Calculated properties

Within LDA, ordered Cu6In0.5Ga0.5Sn in P-6m2 (remark: doubtful: it includes the strain energy of another functional's geometry) is found to have a ΔE_mix vs. P-6m2 Cu6InSn and P-6m2 Cu6GaSn of 2.369 meV/atom.